Crystal, Space group, System, Method, Remark, Result
Zr4Hf4Sc3, "Immm, No. 71", -, TASK, -, DOS within ~0.4 eV of EF 1.152 states/eV per atom
SnRu5Sc6, "C2/m, No. 12", "W_Sc defect (9-fold site), sublattice concentration 1/12", DFT-PBEsol, -, substitutional energy 1.24 eV
PtAl4Si, R-3m, "neutral Si interstitial, 24-atom cell", DFT (r2SCAN), doubtful, DOS within ~0.4 eV of EF 0.240 states/eV per atom
Ru4WV5, "P4/mmm, No. 123", "(110) slab, 6.3 Å thick", DFT (r2SCAN), -, surface energy per unit area 2.77 J/m2
NiIr3, "Pmmm, No. 47", -, hybrid DFT (HSE06), -, DOS within ~0.4 eV of EF 0.807 states/eV per atom
La4Ge2As, "I-42d, No. 122", "Si_Ge defect, sublattice concentration 1/8", HISS, -, DOS within ~0.4 eV of EF 0.630 states/eV per atom
HfCu2BaSe4, "I222, No. 23", "(001) slab, 12.7 Å thick", PET-OMat-S (machine-learned potential), -, surface energy per unit area 0.15 J/m2
ordered Cd0.2Zn0.8S, "Imm2, No. 44", -, Stillinger-Weber (force field), -, min. optical phonon freq. at Γ (imag. as negative) 66.52 cm⁻¹
CrSrF5, "C2/c, No. 15", "neutral V_F defect (site 1 of 3), supercell size: 28 atoms", hybrid DFT (HSE06), -, computed energy separation between the highest filled and lowest empty states 1.359 eV; net spin magnetization integrated over the cell 13 Bohr magnetons; largest local magnetic moment (spin contribution) 2.797 Bohr magnetons
ScCsS2, "R3m, No. 160", -, DFT (r2SCAN), doubtful, direction-averaged hole mass mh (harmonic mean) 0.608 m₀
PtFe2, "Pnma, No. 62", "neutral Pt_Fe defect (site 2 of 2), Pt-rich case, periodic cell with 24 atoms", DFT (r2SCAN), -, defect formation energy -0.76 eV
InPd12Y3, "P4/mmm, No. 123", -, SG4, -, DOS within ~0.4 eV of EF 0.672 states/eV per atom